Calculated properties

GGA-PBEsol predicts that B2 cobalt aluminide (Pm$\bar{3}$m, cubic) (keeping the CoFe lattice) has an elastic constant C12 of 150.1 GPa, an elastic constant C44 of 165.3 GPa and a largest spin moment on one atom of 0.000 μB.